Computed values

According to rev-vdW-DF2, isolated Cr atom on defective free-standing ML 1H-TaS$_{2}$ (one V_S, upper S sublayer) (landing site for approach from below) has a net Bader charge of Cr of 0.85 e, a Cr magnetic moment (Hirshfeld) of 2.89 μB, a N↑ − N↓ of 3.6 μB, a shortest Cr-S distance of 2.22 Å and a shortest Cr-Ta distance of 2.83 Å.

At the r2SCAN+rVV10 level, one Cr atom on free-standing graphene with a single C vacancy, at 4% biaxial tension (where it lands) shows a net Bader charge of Cr of 1.24 e, a Cr magnetic moment (Hirshfeld) of 2.47 μB, a N↑ − N↓ of 2 μB and a shortest Cr-C distance of 1.87 Å.

At the r2SCAN on r2SCAN+rVV10 geometries level, a Cr atom (in C5CrO5; bonded to 5 C, and to Si and Ni of the surface) of reacted Cr(CO)6 (split into C5CrO5 (on Ni and Si) and CO (on Ni)) on clean NiSi(010) (Pnma setting, b the shortest axis) (at a coverage of 0.89/nm²) (remark: the thin slab distorts; the surface is metastable, as it has a lower form; other products may be lower) shows a ground-state Bader charge of Cr of 1.11 e, a q$_{Bader}$(Cr) with the core hole (hole charge included) of 0.85 e and a change in adsorbate Bader electron population from the ground state to the core-hole state (overestimates electron transfer) of 0.88.

According to r2SCAN+rVV10, single Cr atom on free-standing monolayer 1H-WS$_{2}$ with a V_WS6 vacancy complex (one W and its six S neighbours missing) (relaxed adsorption geometry) has a net Bader charge of Cr of 0.65 e, a Cr magnetic moment (Hirshfeld) of 3.88 μB, a N↑ − N↓ of 0 μB and a shortest Cr-W distance of 3.01 Å.

According to r²SCAN, Cr replacing Ag at the coherent twin interface with (111) twin plane in cubic Ag (#225) has a QTAIM charge of Cr in the site adjacent to the fault plane of 0.74 e, a d$_{min}$(Cr–X) at the site nearest the fault plane, X = any neighboring atom of 2.895 Å, a QTAIM charge of Cr at a site remote from the fault of 0.74 e, a shortest bond length of Cr in the bulk-like region away from the fault of 2.896 Å and a relaxation volume at a bulk-like site far from the fault plane of -0.6 Å^3.

At the r2SCAN+rVV10 level, one Cr adatom on a free-standing one-layer h-BN sheet with a single B vacancy whose 3 rim atoms are O in place of the host atoms (relaxed adsorption geometry) shows a net Bader charge of Cr of 0.14 e, a Cr magnetic moment (Hirshfeld) of 5.51 μB, a N↑ − N↓ of 6 μB and a shortest Cr-O distance of 2.44 Å.

According to r2SCAN+rVV10, single Cr atom on free-standing monolayer 1H-MoS$_{2}$ with one S of the top layer substituted by O (landing site for approach from below) has a net Bader charge of Cr of 0.78 e, a Cr magnetic moment (Hirshfeld) of 4.55 μB, a N↑ − N↓ of 6 μB, a shortest Cr-S distance of 2.40 Å and a shortest Cr-Mo distance of 3.09 Å.

According to r2SCAN+rVV10, one Cr atom on free-standing monolayer 1H-WSe2 with two neighbouring empty Se columns (where it lands) has a net Bader charge of Cr of 0.69 e, a Cr magnetic moment (Hirshfeld) of 4.04 μB, a N↑ − N↓ of 4 μB, a shortest Cr-W distance of 2.67 Å and a shortest Cr-Se distance of 2.68 Å.